Calculated properties

At the r2SCAN level, HfMoN2 in P-6m2 (remark: doubtful) shows an e-ph resistivity at room temperature (I ∥ ab) of 55.40 μΩ·cm, a 300 K lattice-scattering resistivity along c of 301.8 μΩ·cm, a dimensionless electron–phonon coupling λ_el-ph of 0.238 and a 300 K electron mean free path of 7.125 nm.

In the lab, unstrained Al (Fm-3m) shows a resistivity of 2.8 μΩ cm (bulk) and an electron–phonon coupling constant of 0.39 (crystalline state). In the lab, unstrained Al (fcc, Fm-3m) shows a resistivity of 2.6 μΩ cm (273 K). At the PBEsol level, face-centered cubic Al (ε_biax = +0.75% in the (001) plane) (remark: doubtful: the k-mesh, or the interpolation on it, may be too coarse) shows an e-ph resistivity at room temperature (I ∥ ab) of 2.440 μΩ·cm, a 300 K lattice-scattering resistivity along c of 2.461 μΩ·cm, a dimensionless electron–phonon coupling λ_el-ph of 0.427 and a 300 K electron mean free path of 21.91 nm.

According to PBEsol, Ti2Mo in P-3m1 has an e-ph resistivity at room temperature (I ∥ ab) of 60.48 μΩ·cm, a 300 K lattice-scattering resistivity along c of 23.99 μΩ·cm, a dimensionless electron–phonon coupling λ_el-ph of 0.903 and a 300 K electron mean free path of 2.242 nm.

When Ti2CGe (211 MAX phase, P63/mmc) at ambient pressure is measured, the resistivity is 30 μΩ cm (300 K). According to PBEsol, Ti2CGe MAX phase in P63/mmc (under 9 GPa pressure) has an e-ph resistivity at room temperature (I ∥ ab) of 12.49 μΩ·cm, a 300 K lattice-scattering resistivity along c of 13.55 μΩ·cm, a dimensionless electron–phonon coupling λ_el-ph of 0.264 and a 300 K electron mean free path of 10.90 nm.

In the lab, Ta2C (P-3m1) shows a resistivity of 49 μΩ cm (293 K). According to r2SCAN, alpha-Ta2C in P-3m1 has an e-ph resistivity at room temperature (I ∥ ab) of 15.24 μΩ·cm, a 300 K lattice-scattering resistivity along c of 12.04 μΩ·cm, a dimensionless electron–phonon coupling λ_el-ph of 0.195 and a 300 K electron mean free path of 17.71 nm.

According to PBEsol, C15 TaV2 (+3% (001) biaxial strain, out-of-plane dimension fixed) (remark: doubtful) has an e-ph resistivity at room temperature (I ∥ ab) of 111.2 μΩ·cm, a 300 K lattice-scattering resistivity along c of 97.07 μΩ·cm, a dimensionless electron–phonon coupling λ_el-ph of 1.004 and a 300 K electron mean free path of 1.491 nm.

In the lab, unstrained Be (P63/mmc) shows a resistivity of 3.67 μΩ cm (single crystal, in the basal plane, 300 K, residual resistivity ratio 15.5), a resistivity of 3.57 μΩ cm (along c, 298 K) and an electron–phonon coupling constant of 0.24 (recommended thermodynamic lambda). At the r2SCAN level, Be in P63/mmc (ε_[0001] = -1.2%, uniaxial) shows an e-ph resistivity at room temperature (I ∥ ab) of 2.804 μΩ·cm, a 300 K lattice-scattering resistivity along c of 3.690 μΩ·cm, a dimensionless electron–phonon coupling λ_el-ph of 0.172 and a 300 K electron mean free path of 67.55 nm.

At the r2SCAN level, HfNbC2 in P4/mmm (superlattice, 1/1 stacking) shows an e-ph resistivity at room temperature (I ∥ ab) of 28.00 μΩ·cm, a 300 K lattice-scattering resistivity along c of 17.14 μΩ·cm, a dimensionless electron–phonon coupling λ_el-ph of 0.751 and a 300 K electron mean free path of 5.024 nm.

Measurements on Nb2CAs (P63/mmc) find a resistivity of 130 μΩ cm (211 MAX phase, 300 K). At the PBEsol level, Nb2CAs MAX phase shows an e-ph resistivity at room temperature (I ∥ ab) of 18.94 μΩ·cm, a 300 K lattice-scattering resistivity along c of 14.27 μΩ·cm, a dimensionless electron–phonon coupling λ_el-ph of 0.422 and a 300 K electron mean free path of 7.619 nm.

At the PBEsol level, γ-CuTi-type ZrAg shows an e-ph resistivity at room temperature (I ∥ ab) of 14.18 μΩ·cm, a 300 K lattice-scattering resistivity along c of 15.94 μΩ·cm, a dimensionless electron–phonon coupling λ_el-ph of 0.270 and a 300 K electron mean free path of 9.182 nm.

Measurements on YB2 (P6/mmm) find a resistivity of 39 μΩ cm (AlB2 type, single crystal, in the basal plane) and a resistivity of 39 μΩ cm (298 K). At the r2SCAN level, AlB2-type YB2 in P6/mmm shows an e-ph resistivity at room temperature (I ∥ ab) of 14.18 μΩ·cm, a 300 K lattice-scattering resistivity along c of 15.69 μΩ·cm, a dimensionless electron–phonon coupling λ_el-ph of 0.415 and a 300 K electron mean free path of 9.732 nm.

Experiment gives unstrained Pt (Fm-3m) a resistivity of 10 μΩ cm (293 K, wire) and an electron–phonon coupling constant of 0.6 (empirical, from tunnelling, Tc and specific heat). Experiment gives unstrained Pt (face-centered cubic, Fm-3m) a resistivity of 10.6 μΩ cm. According to r2SCAN, Pt in Fm-3m (-1.2% biaxial strain in the (001) plane) has an e-ph resistivity at room temperature (I ∥ ab) of 9.873 μΩ·cm, a 300 K lattice-scattering resistivity along c of 9.594 μΩ·cm, a dimensionless electron–phonon coupling λ_el-ph of 0.667 and a 300 K electron mean free path of 5.289 nm.